r2SCAN predicts that FeN (P63mc) has a magnetic moment of 0.00 μB per atom. r2SCAN gives Y₆ZrN₇ (#148) a magnetic moment of 0.00 μB per atom. r2SCAN predicts that Pt₂MoO₄ (#13) has a magnetic moment of 0.00 μB per atom. HSE06 predicts that Ag2PdPtS4 (P2/m) has a magnetic moment of 0.00 μB per atom. r2SCAN predicts that Ca₂Pd₆B (#225) has a magnetic moment of 0.00 μB per atom. r2SCAN gives CuBS₂ (#9) a magnetic moment of 0.00 μB per atom. r2SCAN predicts that schiavinatoite (NbBO₄) has a magnetic moment of 0.00 μB per atom. r2SCAN gives Pa3Tc2RuSn3 (P-62m) a magnetic moment of 0.00 μB per atom. r²SCANh predicts that ScSbS3 (R3c) has a magnetic moment of 0.00 μB per atom. r²SCAN+rVV10 predicts that La3AlO (Pm-3m) has a magnetic moment of 0.00 μB per atom. r²SCAN+rVV10 predicts that InGa₃As₄ (#121) has a magnetic moment of 0.00 μB per atom. r²SCAN+U predicts that Ba₈Sr₂Mg₂Ga₂OsTa₂W₃O₃₀ (#71) has a magnetic moment of 0.00 μB per atom. r2SCAN predicts that Ca₃Zn₃Sb₄ (#220) has a magnetic moment of 0.00 μB per atom. r2SCAN gives Mg₂Ti₃C₂O₃ (#166) a magnetic moment of 0.00 μB per atom. r²SCAN+rVV10 predicts that TlI₂ (#14) has a magnetic moment of 0.00 μB per atom. r²SCAN+rVV10 predicts that CdZnS₂ (#115) has a magnetic moment of 0.00 μB per atom. r2SCAN predicts that Li₆Ca₂SnS₆ (#148) has a magnetic moment of 0.00 μB per atom. r²SCAN+U predicts that Cu3Pa7O19 (C2) has a magnetic moment of 0.00 μB per atom. HSE06 predicts that LiGaWMo₂O₈ (#36) has a magnetic moment of 0.00 μB per atom. r2SCAN predicts that TiWRe₂ (#225) has a magnetic moment of 0.00 μB per atom. r²SCAN+U predicts that CrSbSiO₆ (#163) has a magnetic moment of 0.00 μB per atom. r2SCAN gives Li₂BC₁₁ (#25) a magnetic moment of 0.00 μB per atom. r²SCAN+rVV10 predicts that LiTaIrGa (F-43m) has a magnetic moment of 0.00 μB per atom. r2SCAN predicts that chalcopyrite zinc tin nitride has a magnetic moment of 0.00 μB per atom. r²SCAN+rVV10 predicts that MgBe₇Te₈ (#5) has a magnetic moment of 0.00 μB per atom. PBEsol predicts that VCr₃B₈ (#6) has a magnetic moment of 0.00 μB per atom. r2SCAN predicts that Zr₃N₂ (#62) has a magnetic moment of 0.00 μB per atom. r²SCAN+U gives La₂Mn₂O₇ (#227) a magnetic moment of 0.55 μB per atom. r²SCAN+rVV10 predicts that RbTi₃Bi₅ (#191) has a magnetic moment of 0.00 μB per atom. r2SCAN predicts that MgAs2O6 (P-31m) has a magnetic moment of 0.00 μB per atom. r2SCAN predicts that CoTaN₂ (#166) (remark: the magnetic order is undecided) has a magnetic moment of 0.00 μB per atom. r²SCAN+U gives TlPbCo₂GeO₄(PO₄) (#4) a magnetic moment of 0.00 μB per atom.